First-principles data

delta-TiCu; PBEsol; resistivity times mean free path, ρλ (in the basal plane) 4.694 10⁻¹⁶ Ω m²; resistivity times mean free path, ρλ (along c) 7.138 10⁻¹⁶ Ω m²
cubic MoAu3 (Fm-3m, #225); PBEsol (remark: not the ground state); largest spin moment on one atom 0.532 μB
trigonal YAlN2 (P3m1, #156); PBE (remark: doubtful: it includes the strain energy of another functional's geometry); energy of formation -1.2 eV per atom
rhombohedral ordered Sc0.5Ga0.5N (R-3m, #166); r2SCAN (remark: doubtful); hole mass (harmonic mean over directions) 0.629 m_e
trigonal CaZn2P2 (P-3m1, #164), uniaxially strained by -2% along [0001]; LDA (VWN); hole mass (harmonic mean over directions) 0.231 m_e
SrMg2Bi2 (P-3m1); PBEsol; volume 31 Å³ per atom
Lu (P63/mmc); PBEsol; elastic constant C44 34.07 GPa; Poisson's ratio (Hill average) 0.217; longitudinal speed of sound in a polycrystal 3.050 km/s; transverse speed of sound in a polycrystal 1.833 km/s; elastic Debye temperature 199.9 K [experiment: C44 = 26.8 GPa (single crystal), Poisson's ratio = 0.261 (298 K), longitudinal speed of sound = 2.765 km/s (293 K), transverse speed of sound = 1.574 km/s (293 K), Debye temperature = 183.2 K (calorimetric, value at 0 K)]
γ-titanium aluminide (P4/mmm, #123), 1/1 superlattice; r2SCAN; resistivity at 300 K 17 μΩ cm [experiment: TiAl (phase not stated): resistivity = 48.5 μΩ cm (fused sample)]
antifluorite lithium oxide, ε_biax = -1% in the (001) plane; mBJ; hole mass (harmonic mean over directions) 1.671 m_e
tetragonal InBN2 (P-4m2, #115); PET-OMAD-S (machine-learned potential); volume 10 Å³ per atom
tetragonal NaAlSi (P4/nmm, #129), ε_biax = +1% in the (001) plane; PBE; density of states within about 0.2 eV of the Fermi level 0.135 states/eV per atom
cubic ordered Cs0.75K0.25F (Pm-3m, #221); PBE; volume 27 Å³ per atom
HfPtSi (F-43m), +1.5% biaxial strain in the (111) plane; PBEsol; lattice constant a 6.087 Å; density 11.84 g/cm³; mean distance to the nearest neighbour 2.598 Å; shortest distance from Si to its first shell of neighbours 2.588 Å; longest distance from Si to its first shell of neighbours 2.651 Å; strain normal to the (111) plane -1.180 %
cubic ordered LiI0.75Cl0.25 (Pm-3m, #221); PBEsol (remark: doubtful: the cell and its end members may not have kept one structure); energy of mixing from LiCl and LiI in the Fm-3m structure 52.95 meV/atom
trigonal PtCuAl3 (P3m1, #156); r2SCAN; elastic constant C33 317.6 GPa; elastic constant C44 78.88 GPa; Drude plasma energy (mean over directions) 5.364 eV; Drude plasma energy (in the basal plane) 5.627 eV; Drude plasma energy (along c) 4.795 eV; resistivity times mean free path, ρλ (mean over directions) 16.82 10⁻¹⁶ Ω m²
HfTaVC2 (R3m); PBE (remark: doubtful: it includes the strain energy of another functional's geometry); energy of formation -0.6 eV per atom